Relaxed structures from a DFT study of Zn at the coincidence interface of Ru(0001) with Ti(0001)

They can include metastable forms and reference structures, such as a clean host or a free molecule. Learned potentials proposed many of the starting structures, and made any amorphous part.

A periodic cell (Ru95Ti52Zn), relaxed in r2SCAN with the first 29 atoms held:
148
Lattice="10.8168 0 0 -5.4084 9.3676 0 -5.4084 3.1225 21.8611" pbc="T T T"
Ti -4.581 6.018 18.827
Ti 5.49 3.174 18.908
Ti -2.504 3.744 18.884
Ti 0.239 4.628 18.886
Ti 3.228 5.356 18.884
Ti -1.746 6.794 18.908
Ti 1.175 7.486 18.897
Ti -6.671 8.085 18.908
Ti -3.651 8.953 18.884
Ti -0.779 9.666 18.897
Ti -8.731 10.269 18.897
Ti -5.787 10.888 18.886
Ti -2.787 11.906 18.886
Ru 3.575 4.398 21.034
Ru -4.574 4.484 21.018
Ru -1.848 4.523 21.034
Ru -5.912 6.779 21.018
Ru -3.257 6.791 21.018
Ru -0.455 6.775 21.002
Ru 2.245 6.794 21.012
Ru -4.653 9.132 21.034
Ru -1.913 9.085 21.012
Ru 0.827 9.14 21.046
Ru -7.3 9.213 21.002
Ru -0.58 11.433 21.002
Ru -8.667 11.541 21.012
Ru 0.93 4.431 21.095
Ru -3.303 11.407 21.095
Ru -5.962 11.584 21.095
Ru -0.522 2.103 1.332
Ru 2.184 2.108 1.32
Ru 4.908 2.11 1.341
Ru 7.615 2.116 1.346
Ru 3.547 4.431 1.312
Ru 6.257 4.447 1.308
Ru -1.866 4.47 1.309
Ru 0.828 4.452 1.32
Ru -3.234 6.806 1.311
Ru -0.535 6.809 1.34
Ru 2.18 6.766 1.349
Ru 4.876 6.776 1.31
Ru -4.602 9.129 1.31
Ru -1.894 9.147 1.348
Ru 3.525 9.112 1.339
Ru 0.829 9.133 1.362
Ru 0.833 1.319 3.434
Ru 3.534 1.329 3.436
Ru 8.952 1.317 3.438
Ru -0.52 3.662 3.433
Ru 2.184 3.661 3.44
Ru 4.892 3.667 3.433
Ru 7.603 3.669 3.439
Ru -1.878 6.005 3.427
Ru 0.827 5.998 3.437
Ru 3.538 5.992 3.439
Ru 6.242 6.003 3.438
Ru -3.235 8.347 3.43
Ru 4.89 8.34 3.436
Ru 6.246 1.328 3.451
Ru -0.53 8.348 3.456
Ru 2.187 8.335 3.452
Ru -0.516 2.093 5.595
Ru 2.189 2.096 5.584
Ru 4.882 2.083 5.591
Ru 7.589 2.092 5.586
Ru -1.866 4.431 5.583
Ru 0.837 4.437 5.584
Ru 3.524 4.434 5.588
Ru 6.244 4.425 5.571
Ru -3.206 6.776 5.575
Ru -0.506 6.773 5.594
Ru 2.184 6.785 5.597
Ru 4.891 6.789 5.575
Ru -4.566 9.12 5.58
Ru -1.869 9.119 5.597
Ru 0.836 9.123 5.591
Ru 3.538 9.125 5.583
Ru -1.886 1.325 7.691
Ru 0.842 1.299 7.686
Ru 3.531 1.286 7.706
Ru 6.229 1.317 7.709
Ru -3.231 3.636 7.697
Ru -0.509 3.649 7.681
Ru 4.868 3.641 7.67
Ru 2.18 3.653 7.717
Ru -4.563 5.985 7.656
Ru -1.841 5.976 7.68
Ru 0.863 5.994 7.706
Ru 3.55 6.01 7.68
Ru -3.207 8.312 7.683
Ru -0.508 8.32 7.723
Ru -5.915 8.358 7.686
Ru 2.201 8.353 7.707
Zn -0.491 2.049 9.828
Ru 6.16 4.427 9.767
Ru 3.5 4.489 9.844
Ru -3.172 6.638 9.826
Ru 4.989 6.817 9.777
Ru 0.838 9.123 9.835
Ru 2.191 2.096 9.874
Ru 4.808 2.091 9.868
Ru 7.526 2.093 9.934
Ru -1.883 4.356 9.869
Ru 0.834 4.424 9.917
Ru -0.476 6.717 9.867
Ru 2.252 6.834 9.88
Ru -4.479 9.068 9.871
Ru -1.856 9.052 9.88
Ru 3.583 9.137 9.892
Ti -2.105 2.251 12.028
Ti 0.861 3.018 12.027
Ti 3.819 3.622 12.016
Ti -4.039 4.426 12.009
Ti -1.285 5.234 12.002
Ti 1.551 5.831 11.986
Ti 4.392 6.504 11.994
Ti -3.394 7.466 12.009
Ti -0.45 8.07 11.975
Ti 2.409 8.732 11.992
Ti -5.505 9.458 11.976
Ti -2.5 10.25 11.988
Ti 0.455 10.868 12.009
Ti 2.484 2.488 14.324
Ti 5.411 3.205 14.284
Ti -2.492 3.909 14.321
Ti 0.368 4.647 14.331
Ti 3.265 5.346 14.298
Ti -4.605 6.084 14.263
Ti -1.695 6.814 14.281
Ti 1.223 7.522 14.278
Ti -6.673 8.248 14.277
Ti -3.763 9.008 14.309
Ti -0.861 9.689 14.278
Ti 2.069 10.395 14.315
Ti -5.831 11.119 14.289
Ti 0.814 2.921 16.622
Ti 3.78 3.665 16.58
Ti -4.15 4.359 16.568
Ti -1.298 5.132 16.586
Ti 1.643 5.797 16.603
Ti -6.27 6.516 16.556
Ti -3.348 7.277 16.562
Ti -0.437 7.974 16.607
Ti 2.489 8.668 16.611
Ti -5.441 9.376 16.575
Ti -2.509 10.148 16.608
Ti 0.405 10.862 16.609
Ti -7.471 11.57 16.601

A periodic cell (Ru95Ti52Zn), relaxed in r2SCAN with the first 29 atoms held:
148
Lattice="10.8168 0 0 -5.4084 9.3676 0 -5.4084 3.1225 21.8611" pbc="T T T"
Ti -4.581 6.018 18.827
Ti 5.49 3.174 18.908
Ti -2.504 3.744 18.884
Ti 0.239 4.628 18.886
Ti 3.228 5.356 18.884
Ti -1.746 6.794 18.908
Ti 1.175 7.486 18.897
Ti -6.671 8.085 18.908
Ti -3.651 8.953 18.884
Ti -0.779 9.666 18.897
Ti -8.731 10.269 18.897
Ti -5.787 10.888 18.886
Ti -2.787 11.906 18.886
Ru 3.575 4.398 21.034
Ru -4.574 4.484 21.018
Ru -1.848 4.523 21.034
Ru -5.912 6.779 21.018
Ru -3.257 6.791 21.018
Ru -0.455 6.775 21.002
Ru 2.245 6.794 21.012
Ru -4.653 9.132 21.034
Ru -1.913 9.085 21.012
Ru 0.827 9.14 21.046
Ru -7.3 9.213 21.002
Ru -0.58 11.433 21.002
Ru -8.667 11.541 21.012
Ru 0.93 4.431 21.095
Ru -3.303 11.407 21.095
Ru -5.962 11.584 21.095
Ru -0.517 2.11 1.318
Ru 2.189 2.114 1.318
Ru 4.914 2.116 1.337
Ru 7.62 2.121 1.345
Ru 3.553 4.439 1.309
Ru -1.86 4.478 1.307
Ru 0.834 4.458 1.321
Ru 6.261 4.454 1.317
Ru -3.228 6.815 1.307
Ru -0.528 6.815 1.342
Ru 4.881 6.783 1.307
Ru -4.596 9.137 1.31
Ru 3.531 9.119 1.342
Ru -1.887 9.154 1.349
Ru 2.186 6.773 1.35
Ru 0.836 9.139 1.364
Ru 0.843 1.331 3.432
Ru 3.541 1.338 3.436
Ru 8.965 1.328 3.436
Ru -0.505 3.672 3.429
Ru 2.193 3.674 3.431
Ru 4.902 3.677 3.425
Ru 7.614 3.68 3.427
Ru -1.865 6.017 3.431
Ru 0.837 6.009 3.443
Ru 3.547 6.005 3.44
Ru 6.251 6.019 3.431
Ru -3.225 8.364 3.432
Ru 4.899 8.355 3.427
Ru 6.258 1.338 3.457
Ru 2.197 8.348 3.46
Ru -0.52 8.36 3.459
Ru -0.501 2.112 5.591
Ru 2.202 2.115 5.595
Ru 4.897 2.099 5.577
Ru 7.609 2.098 5.583
Ru -1.84 4.449 5.567
Ru 6.254 4.45 5.564
Ru 0.853 4.451 5.594
Ru 3.541 4.46 5.575
Ru -3.193 6.8 5.562
Ru -0.495 6.79 5.595
Ru 2.209 6.797 5.604
Ru 4.896 6.808 5.564
Ru -4.554 9.143 5.592
Ru -1.853 9.139 5.6
Ru 0.849 9.143 5.593
Ru 3.556 9.147 5.596
Ru -3.201 3.664 7.623
Ru 4.879 3.657 7.634
Ru -4.555 6.03 7.622
Ru -1.864 1.346 7.709
Ru 0.858 1.331 7.709
Ru 3.559 1.317 7.715
Ru 6.242 1.343 7.724
Ru -0.493 3.672 7.7
Ru 2.222 3.684 7.708
Ru -1.834 5.991 7.684
Ru 0.879 6.016 7.71
Ru 3.585 6.027 7.708
Ru -3.194 8.332 7.688
Ru -0.494 8.341 7.714
Ru -5.903 8.37 7.688
Ru 2.211 8.369 7.718
Zn 6.181 4.45 9.638
Ru -1.877 4.365 9.839
Ru -3.157 6.69 9.819
Ru 5.002 6.878 9.847
Ru 0.843 9.14 9.839
Ru -0.47 2.111 9.866
Ru 2.192 2.14 9.863
Ru 4.841 2.116 9.909
Ru 7.554 2.125 9.897
Ru 0.862 4.425 9.865
Ru 3.519 4.51 9.917
Ru -0.458 6.736 9.861
Ru 2.275 6.847 9.888
Ru -1.844 9.062 9.88
Ru -4.485 9.155 9.86
Ru 3.593 9.192 9.865
Ti -2.079 2.182 12.003
Ti -1.343 5.189 11.986
Ti 1.509 5.762 11.972
Ti 4.337 6.428 12.022
Ti -3.483 7.387 11.998
Ti -0.502 8.013 11.983
Ti 2.372 8.658 11.979
Ti -5.57 9.346 12.002
Ti -2.548 10.19 11.983
Ti 0.425 10.81 12.005
Ti 0.754 2.893 12.052
Ti 3.719 3.544 12.054
Ti -4.117 4.335 12.073
Ti 2.441 2.435 14.336
Ti 5.369 3.156 14.291
Ti -2.526 3.846 14.303
Ti 0.337 4.593 14.315
Ti 3.218 5.297 14.319
Ti -4.637 6.029 14.261
Ti -1.737 6.756 14.281
Ti 1.188 7.465 14.271
Ti -6.722 8.188 14.288
Ti -3.795 8.954 14.307
Ti -0.894 9.639 14.287
Ti 2.03 10.346 14.295
Ti -5.872 11.049 14.331
Ti 0.799 2.907 16.63
Ti 3.766 3.636 16.587
Ti -4.163 4.335 16.585
Ti -1.311 5.099 16.58
Ti 1.619 5.773 16.603
Ti -6.287 6.485 16.561
Ti -3.361 7.252 16.562
Ti -0.453 7.948 16.605
Ti 2.47 8.651 16.609
Ti -5.448 9.338 16.585
Ti -2.53 10.122 16.606
Ti 0.394 10.838 16.609
Ti -7.501 11.541 16.605

A periodic cell (Ru95Ti52Zn), relaxed in r2SCAN with the first 29 atoms held:
148
Lattice="10.8168 0 0 -5.4084 9.3676 0 -5.4084 3.1225 21.8611" pbc="T T T"
Ti -4.581 6.018 18.827
Ti 5.49 3.174 18.908
Ti -2.504 3.744 18.884
Ti 0.239 4.628 18.886
Ti 3.228 5.356 18.884
Ti -1.746 6.794 18.908
Ti 1.175 7.486 18.897
Ti -6.671 8.085 18.908
Ti -3.651 8.953 18.884
Ti -0.779 9.666 18.897
Ti -8.731 10.269 18.897
Ti -5.787 10.888 18.886
Ti -2.787 11.906 18.886
Ru 3.575 4.398 21.034
Ru -4.574 4.484 21.018
Ru -1.848 4.523 21.034
Ru -5.912 6.779 21.018
Ru -3.257 6.791 21.018
Ru -0.455 6.775 21.002
Ru 2.245 6.794 21.012
Ru -4.653 9.132 21.034
Ru -1.913 9.085 21.012
Ru 0.827 9.14 21.046
Ru -7.3 9.213 21.002
Ru -0.58 11.433 21.002
Ru -8.667 11.541 21.012
Ru 0.93 4.431 21.095
Ru -3.303 11.407 21.095
Ru -5.962 11.584 21.095
Ru -0.525 2.112 1.321
Ru 2.183 2.115 1.322
Ru 4.905 2.118 1.339
Ru 7.612 2.124 1.345
Ru 3.545 4.439 1.311
Ru -1.867 4.478 1.311
Ru 0.826 4.459 1.322
Ru 6.254 4.456 1.306
Ru -3.237 6.815 1.307
Ru -0.537 6.815 1.339
Ru 2.177 6.774 1.345
Ru 4.875 6.784 1.307
Ru -4.604 9.139 1.311
Ru 3.524 9.121 1.339
Ru -1.896 9.156 1.345
Ru 0.827 9.141 1.371
Ru 0.827 1.335 3.437
Ru 3.528 1.343 3.444
Ru 8.95 1.334 3.445
Ru -0.523 3.676 3.436
Ru 2.18 3.675 3.436
Ru 4.887 3.683 3.427
Ru 7.6 3.684 3.43
Ru -1.882 6.017 3.426
Ru 0.823 6.01 3.445
Ru 3.533 6.005 3.43
Ru 6.237 6.018 3.434
Ru -3.24 8.365 3.43
Ru 4.888 8.355 3.426
Ru 6.243 1.343 3.453
Ru -0.535 8.361 3.452
Ru 2.185 8.35 3.452
Ru -0.526 2.114 5.598
Ru 2.184 2.112 5.598
Ru 4.873 2.114 5.584
Ru 7.591 2.112 5.588
Ru -1.872 4.447 5.587
Ru 6.232 4.449 5.568
Ru 0.831 4.461 5.598
Ru 3.524 4.459 5.587
Ru -3.215 6.798 5.57
Ru -0.514 6.789 5.583
Ru 2.18 6.8 5.589
Ru 4.882 6.809 5.569
Ru -4.572 9.148 5.587
Ru -1.873 9.143 5.588
Ru 0.83 9.14 5.587
Ru 3.538 9.152 5.584
Ru -1.894 1.343 7.728
Ru 0.831 1.33 7.704
Ru 3.536 1.312 7.727
Ru 6.215 1.335 7.678
Ru -3.246 3.672 7.678
Ru -0.526 3.679 7.704
Ru 2.186 3.68 7.704
Ru 4.863 3.671 7.674
Ru -4.577 6.017 7.658
Ru -1.857 6 7.674
Ru 0.849 6.031 7.726
Ru 3.54 6.037 7.677
Ru -3.212 8.346 7.678
Ru -0.51 8.34 7.678
Ru -5.924 8.384 7.674
Ru 2.194 8.381 7.679
Ru 6.141 4.482 9.788
Ru -3.196 6.703 9.787
Ru 4.959 6.871 9.786
Zn 0.83 9.142 9.821
Ru -0.497 2.124 9.863
Ru 2.163 2.132 9.863
Ru 4.814 2.149 9.9
Ru 7.529 2.148 9.882
Ru -1.91 4.384 9.854
Ru 0.827 4.431 9.863
Ru 3.491 4.526 9.855
Ru -0.511 6.72 9.901
Ru 2.244 6.838 9.882
Ru -4.496 9.143 9.855
Ru -1.87 9.07 9.882
Ru 3.601 9.188 9.903
Ti -2.008 2.118 11.97
Ti 3.844 3.557 12.012
Ti -3.998 4.276 11.999
Ti -1.248 5.178 12.009
Ti 1.571 5.747 11.968
Ti 4.434 6.393 11.995
Ti -3.363 7.396 11.998
Ti -0.452 8.005 12.007
Ti 2.452 8.606 12.005
Ti -5.515 9.332 12.012
Ti -2.486 10.199 11.971
Ti 0.481 10.817 12.006
Ti 0.831 2.9 12.068
Ti 2.509 2.437 14.329
Ti 5.418 3.146 14.298
Ti -2.463 3.822 14.3
Ti 0.387 4.587 14.33
Ti 3.275 5.287 14.298
Ti -4.583 6.019 14.255
Ti -1.686 6.747 14.296
Ti 1.235 7.449 14.285
Ti -6.658 8.163 14.297
Ti -3.735 8.951 14.3
Ti -0.842 9.637 14.286
Ti 2.092 10.343 14.285
Ti -5.821 11.04 14.33
Ti 0.828 2.898 16.631
Ti 3.786 3.633 16.585
Ti -4.132 4.334 16.561
Ti -1.29 5.091 16.584
Ti 1.651 5.77 16.602
Ti -6.262 6.472 16.561
Ti -3.346 7.249 16.561
Ti -0.432 7.944 16.61
Ti 2.493 8.649 16.609
Ti -5.422 9.333 16.584
Ti -2.503 10.119 16.603
Ti 0.421 10.828 16.61
Ti -7.479 11.539 16.603

A periodic cell (Ru95Ti52Zn), relaxed in r2SCAN with the first 29 atoms held:
148
Lattice="10.8168 0 0 -5.4084 9.3676 0 -5.4084 3.1225 21.8611" pbc="T T T"
Ti -4.581 6.018 18.827
Ti 5.49 3.174 18.908
Ti -2.504 3.744 18.884
Ti 0.239 4.628 18.886
Ti 3.228 5.356 18.884
Ti -1.746 6.794 18.908
Ti 1.175 7.486 18.897
Ti -6.671 8.085 18.908
Ti -3.651 8.953 18.884
Ti -0.779 9.666 18.897
Ti -8.731 10.269 18.897
Ti -5.787 10.888 18.886
Ti -2.787 11.906 18.886
Ru 3.575 4.398 21.034
Ru -4.574 4.484 21.018
Ru -1.848 4.523 21.034
Ru -5.912 6.779 21.018
Ru -3.257 6.791 21.018
Ru -0.455 6.775 21.002
Ru 2.245 6.794 21.012
Ru -4.653 9.132 21.034
Ru -1.913 9.085 21.012
Ru 0.827 9.14 21.046
Ru -7.3 9.213 21.002
Ru -0.58 11.433 21.002
Ru -8.667 11.541 21.012
Ru 0.93 4.431 21.095
Ru -3.303 11.407 21.095
Ru -5.962 11.584 21.095
Ru -0.527 2.112 1.323
Ru 2.177 2.113 1.323
Ru 4.903 2.118 1.339
Ru 7.608 2.125 1.346
Ru 3.543 4.439 1.309
Ru -1.872 4.479 1.307
Ru 0.821 4.458 1.331
Ru 6.249 4.455 1.311
Ru -3.241 6.814 1.307
Ru -0.539 6.817 1.342
Ru 2.172 6.774 1.349
Ru 4.87 6.783 1.307
Ru -4.607 9.141 1.312
Ru 0.825 9.14 1.364
Ru 3.521 9.122 1.35
Ru -1.9 9.156 1.355
Ru 0.82 1.333 3.447
Ru 3.527 1.343 3.433
Ru 8.939 1.334 3.434
Ru -0.534 3.681 3.432
Ru 2.174 3.679 3.429
Ru 4.881 3.681 3.434
Ru 7.59 3.685 3.437
Ru -1.889 6.018 3.429
Ru 0.816 6.009 3.442
Ru 3.527 6.006 3.433
Ru 6.23 6.017 3.441
Ru -3.244 8.362 3.429
Ru 4.877 8.353 3.426
Ru 6.235 1.343 3.457
Ru -0.541 8.362 3.457
Ru 2.178 8.351 3.458
Ru -0.532 2.115 5.555
Ru 2.17 2.111 5.55
Ru 4.867 2.107 5.593
Ru 7.576 2.112 5.595
Ru 6.219 4.448 5.575
Ru -1.883 4.451 5.588
Ru 0.821 4.453 5.598
Ru 3.511 4.457 5.586
Ru -3.226 6.797 5.57
Ru -0.522 6.794 5.588
Ru 2.17 6.803 5.595
Ru 4.869 6.805 5.569
Ru -4.58 9.147 5.55
Ru -1.883 9.14 5.598
Ru 0.82 9.14 5.585
Ru 3.527 9.159 5.597
Zn 0.817 1.349 7.733
Ru 3.515 1.308 7.714
Ru 6.209 1.338 7.718
Ru -1.918 1.36 7.718
Ru -3.268 3.679 7.687
Ru -0.547 3.685 7.71
Ru 2.17 3.68 7.715
Ru 4.847 3.666 7.684
Ru -4.597 6.015 7.665
Ru -1.869 6.006 7.677
Ru 0.837 6.023 7.714
Ru 3.526 6.034 7.681
Ru -3.218 8.331 7.692
Ru -0.522 8.343 7.716
Ru -5.942 8.387 7.674
Ru 2.183 8.373 7.711
Ru -1.922 4.406 9.848
Ru 6.106 4.486 9.824
Ru -3.219 6.689 9.784
Ru 4.93 6.882 9.777
Ru 0.826 9.139 9.841
Ru -0.514 2.117 9.947
Ru 4.814 2.106 9.858
Ru 7.489 2.15 9.88
Ru 0.799 4.44 9.858
Ru 3.467 4.516 9.857
Ru -0.503 6.74 9.888
Ru 2.22 6.847 9.895
Ru -1.862 9.06 9.875
Ru -4.507 9.17 9.893
Ru 3.552 9.202 9.86
Ru 2.159 2.122 9.97
Ti -1.949 2.132 11.942
Ti 3.899 3.561 11.996
Ti -3.948 4.289 12.009
Ti -1.206 5.166 11.998
Ti 1.612 5.747 11.986
Ti 4.497 6.354 11.991
Ti -3.328 7.417 11.983
Ti -0.389 8.017 11.99
Ti 2.472 8.607 11.992
Ti -5.479 9.306 12
Ti -2.436 10.22 11.995
Ti 0.533 10.807 11.984
Ti 0.896 2.912 12.068
Ti 5.446 3.15 14.285
Ti -2.429 3.822 14.307
Ti 0.411 4.59 14.331
Ti 3.309 5.279 14.3
Ti -4.545 6.028 14.253
Ti -1.656 6.75 14.277
Ti 1.265 7.459 14.29
Ti -6.624 8.154 14.28
Ti -3.696 8.954 14.307
Ti -0.798 9.641 14.279
Ti 2.136 10.348 14.27
Ti -5.788 11.04 14.333
Ti 2.542 2.447 14.351
Ti 0.838 2.898 16.63
Ti 3.808 3.636 16.586
Ti -4.121 4.334 16.561
Ti -1.274 5.098 16.583
Ti 1.668 5.767 16.603
Ti -6.246 6.477 16.559
Ti -3.326 7.244 16.559
Ti -0.42 7.944 16.607
Ti 2.514 8.653 16.604
Ti -5.407 9.333 16.576
Ti -2.482 10.118 16.606
Ti 0.439 10.829 16.605
Ti -7.461 11.538 16.598

A periodic cell (Ru95Ti52Zn), relaxed in r2SCAN with the first 29 atoms held:
148
Lattice="10.8168 0 0 -5.4084 9.3676 0 -5.4084 3.1225 21.8611" pbc="T T T"
Ti -4.581 6.018 18.827
Ti 5.49 3.174 18.908
Ti -2.504 3.744 18.884
Ti 0.239 4.628 18.886
Ti 3.228 5.356 18.884
Ti -1.746 6.794 18.908
Ti 1.175 7.486 18.897
Ti -6.671 8.085 18.908
Ti -3.651 8.953 18.884
Ti -0.779 9.666 18.897
Ti -8.731 10.269 18.897
Ti -5.787 10.888 18.886
Ti -2.787 11.906 18.886
Ru 3.575 4.398 21.034
Ru -4.574 4.484 21.018
Ru -1.848 4.523 21.034
Ru -5.912 6.779 21.018
Ru -3.257 6.791 21.018
Ru -0.455 6.775 21.002
Ru 2.245 6.794 21.012
Ru -4.653 9.132 21.034
Ru -1.913 9.085 21.012
Ru 0.827 9.14 21.046
Ru -7.3 9.213 21.002
Ru -0.58 11.433 21.002
Ru -8.667 11.541 21.012
Ru 0.93 4.431 21.095
Ru -3.303 11.407 21.095
Ru -5.962 11.584 21.095
Ru -0.524 2.111 1.322
Ru 2.185 2.116 1.317
Ru 4.908 2.118 1.338
Ru 7.616 2.124 1.349
Ru 3.548 4.44 1.313
Ru -1.866 4.478 1.32
Ru 0.829 4.46 1.317
Ru 6.256 4.458 1.306
Ru -3.234 6.816 1.31
Ru -0.535 6.817 1.342
Ru 2.179 6.773 1.345
Ru 4.876 6.784 1.306
Ru -4.602 9.139 1.321
Ru 3.527 9.125 1.341
Ru -1.893 9.155 1.35
Ru 0.829 9.143 1.372
Ru 0.836 1.337 3.429
Ru 3.533 1.345 3.436
Ru -0.519 3.68 3.425
Ru 2.184 3.677 3.438
Ru 4.891 3.682 3.432
Ru 7.6 3.689 3.431
Ru -1.877 6.018 3.432
Ru 0.827 6.012 3.437
Ru 3.538 6.006 3.437
Ru 6.239 6.02 3.436
Ru 2.185 8.349 3.446
Ru -3.237 8.365 3.436
Ru 4.891 8.354 3.425
Ru 6.244 1.344 3.452
Ru 8.954 1.335 3.451
Ru -0.529 8.364 3.457
Ru -0.517 2.113 5.556
Ru 2.188 2.115 5.592
Ru 4.881 2.108 5.591
Ru 7.597 2.109 5.561
Ru -1.867 4.445 5.594
Ru 0.831 4.461 5.589
Ru 3.528 4.459 5.588
Ru 6.237 4.456 5.569
Ru -3.211 6.799 5.567
Ru -0.505 6.795 5.587
Ru 2.185 6.806 5.594
Ru 4.89 6.81 5.572
Ru -4.572 9.149 5.592
Ru -1.866 9.143 5.589
Ru 0.841 9.145 5.593
Ru 3.537 9.154 5.552
Ru 0.85 1.335 7.708
Ru 3.536 1.318 7.716
Ru 6.217 1.337 7.722
Ru -3.255 3.681 7.687
Ru -0.511 3.679 7.705
Ru 2.189 3.687 7.702
Ru 4.869 3.675 7.678
Ru -4.569 6.027 7.659
Ru -1.849 6.004 7.675
Ru 0.863 6.026 7.71
Ru 3.55 6.042 7.682
Ru -3.205 8.344 7.683
Ru -0.513 8.345 7.709
Ru -5.92 8.388 7.688
Ru 2.193 8.383 7.718
Zn -1.872 1.379 7.768
Ru 2.19 2.146 9.848
Ru -1.9 4.392 9.82
Ru 6.144 4.497 9.783
Ru -3.179 6.699 9.8
Ru 4.977 6.883 9.797
Ru 0.82 9.14 9.829
Ru -4.491 9.164 9.849
Ru 4.815 2.134 9.87
Ru 0.838 4.446 9.854
Ru 3.504 4.526 9.861
Ru -0.483 6.743 9.871
Ru 2.243 6.856 9.874
Ru -1.857 9.065 9.894
Ru 3.567 9.233 9.931
Ru -0.452 2.145 10.01
Ru 7.507 2.129 9.984
Ti -2.021 2.131 11.993
Ti 3.814 3.555 12.01
Ti -4.011 4.274 11.994
Ti -1.262 5.16 11.986
Ti 1.559 5.737 11.972
Ti 4.414 6.375 11.991
Ti -3.394 7.379 12.008
Ti -0.451 8.01 11.989
Ti 2.422 8.608 11.977
Ti -5.533 9.294 12.006
Ti -2.513 10.181 11.98
Ti 0.465 10.79 11.99
Ti 0.816 2.878 12.054
Ti 2.501 2.43 14.33
Ti 5.409 3.141 14.285
Ti -2.478 3.836 14.31
Ti 0.373 4.581 14.322
Ti 3.264 5.283 14.303
Ti -4.607 6.017 14.257
Ti -1.693 6.737 14.28
Ti 1.222 7.449 14.278
Ti -6.675 8.158 14.287
Ti -3.751 8.949 14.308
Ti -0.856 9.629 14.283
Ti 2.067 10.331 14.295
Ti -5.826 11.034 14.347
Ti 0.822 2.899 16.626
Ti 3.784 3.632 16.585
Ti -4.147 4.33 16.561
Ti -1.292 5.092 16.583
Ti 1.643 5.766 16.604
Ti -6.269 6.476 16.563
Ti -3.345 7.242 16.559
Ti -0.439 7.941 16.607
Ti 2.487 8.647 16.606
Ti -5.43 9.327 16.587
Ti -2.512 10.118 16.606
Ti 0.411 10.829 16.609
Ti -7.486 11.534 16.601

A periodic cell (Ru95Ti52Zn), relaxed in r2SCAN with the first 29 atoms held:
148
Lattice="10.8168 0 0 -5.4084 9.3676 0 -5.4084 3.1225 21.8611" pbc="T T T"
Ti -4.581 6.018 18.827
Ti 5.49 3.174 18.908
Ti -2.504 3.744 18.884
Ti 0.239 4.628 18.886
Ti 3.228 5.356 18.884
Ti -1.746 6.794 18.908
Ti 1.175 7.486 18.897
Ti -6.671 8.085 18.908
Ti -3.651 8.953 18.884
Ti -0.779 9.666 18.897
Ti -8.731 10.269 18.897
Ti -5.787 10.888 18.886
Ti -2.787 11.906 18.886
Ru 3.575 4.398 21.034
Ru -4.574 4.484 21.018
Ru -1.848 4.523 21.034
Ru -5.912 6.779 21.018
Ru -3.257 6.791 21.018
Ru -0.455 6.775 21.002
Ru 2.245 6.794 21.012
Ru -4.653 9.132 21.034
Ru -1.913 9.085 21.012
Ru 0.827 9.14 21.046
Ru -7.3 9.213 21.002
Ru -0.58 11.433 21.002
Ru -8.667 11.541 21.012
Ru 0.93 4.431 21.095
Ru -3.303 11.407 21.095
Ru -5.962 11.584 21.095
Ru -0.525 2.117 1.322
Ru 2.182 2.121 1.318
Ru 4.906 2.121 1.347
Ru 7.612 2.128 1.346
Ru 3.547 4.444 1.313
Ru -1.868 4.481 1.309
Ru 0.827 4.463 1.318
Ru 6.252 4.46 1.31
Ru -3.236 6.82 1.316
Ru -0.537 6.823 1.343
Ru 4.874 6.787 1.311
Ru -4.604 9.142 1.309
Ru 3.525 9.127 1.339
Ru -1.894 9.159 1.348
Ru 2.177 6.78 1.355
Ru 0.826 9.145 1.366
Ru 0.828 1.344 3.437
Ru 8.951 1.342 3.443
Ru 3.529 1.356 3.433
Ru 6.244 1.353 3.449
Ru -0.522 3.683 3.439
Ru 2.18 3.684 3.435
Ru 4.888 3.685 3.432
Ru 7.599 3.69 3.432
Ru -1.886 6.023 3.424
Ru 0.827 6.016 3.436
Ru 3.531 6.015 3.437
Ru 6.238 6.028 3.438
Ru -3.243 8.37 3.425
Ru 2.188 8.356 3.45
Ru 4.886 8.364 3.428
Ru -0.534 8.369 3.467
Ru -0.521 2.127 5.594
Ru 2.182 2.128 5.594
Ru 4.88 2.114 5.597
Ru 7.586 2.122 5.597
Ru -1.875 4.457 5.585
Ru 0.832 4.472 5.596
Ru 3.525 4.47 5.584
Ru 6.234 4.46 5.565
Ru -3.213 6.813 5.572
Ru -0.511 6.804 5.554
Ru 2.176 6.818 5.605
Ru 4.882 6.821 5.568
Ru 0.833 9.15 5.554
Ru -4.575 9.16 5.584
Ru -1.872 9.159 5.555
Ru 3.533 9.16 5.594
Ru 0.83 1.349 7.707
Ru 3.531 1.339 7.718
Ru -1.883 1.367 7.716
Ru 6.226 1.356 7.725
Ru -3.246 3.684 7.679
Ru -0.527 3.689 7.709
Ru 2.185 3.692 7.706
Ru 4.87 3.685 7.676
Ru -4.581 6.032 7.655
Ru -1.861 6.007 7.674
Ru 0.853 6.036 7.734
Ru 3.547 6.05 7.685
Zn -0.512 8.346 7.732
Ru -5.921 8.397 7.673
Ru -3.214 8.36 7.68
Ru 2.202 8.384 7.731
Ru 6.14 4.515 9.8
Ru -3.2 6.728 9.751
Ru 4.965 6.893 9.806
Ru -4.496 9.163 9.843
Ru -0.495 2.142 9.886
Ru 2.16 2.156 9.863
Ru 4.823 2.152 9.869
Ru 7.525 2.154 9.884
Ru -1.918 4.403 9.85
Ru 0.836 4.428 9.86
Ru 3.501 4.525 9.86
Ru 2.245 6.848 9.875
Ru -1.826 9.083 9.944
Ru 0.818 9.139 9.892
Ru 3.591 9.209 9.864
Ru -0.497 6.726 9.987
Ti -2.007 2.087 11.976
Ti 3.829 3.528 12.011
Ti -4 4.227 12.006
Ti -1.215 5.111 12.002
Ti 1.588 5.719 11.984
Ti 4.452 6.337 12.002
Ti -3.384 7.326 11.989
Ti -0.435 7.969 12.019
Ti 2.43 8.598 11.955
Ti -5.51 9.287 12.001
Ti -2.52 10.147 11.967
Ti 0.466 10.752 11.968
Ti 0.84 2.863 12.067
Ti 2.515 2.401 14.329
Ti 5.418 3.109 14.285
Ti -2.458 3.792 14.305
Ti 0.39 4.561 14.327
Ti 3.278 5.248 14.31
Ti -4.586 5.991 14.258
Ti -1.696 6.695 14.298
Ti 1.252 7.424 14.289
Ti -6.669 8.138 14.279
Ti -3.737 8.905 14.297
Ti -0.843 9.61 14.297
Ti 2.083 10.308 14.268
Ti -5.819 11.007 14.326
Ti 0.829 2.883 16.628
Ti 3.791 3.612 16.586
Ti -4.138 4.318 16.559
Ti -1.286 5.074 16.587
Ti 1.65 5.752 16.606
Ti -6.266 6.464 16.56
Ti -3.34 7.23 16.563
Ti -0.434 7.926 16.604
Ti 2.495 8.64 16.604
Ti -5.423 9.313 16.582
Ti -2.507 10.101 16.599
Ti 0.423 10.815 16.605
Ti -7.48 11.518 16.602
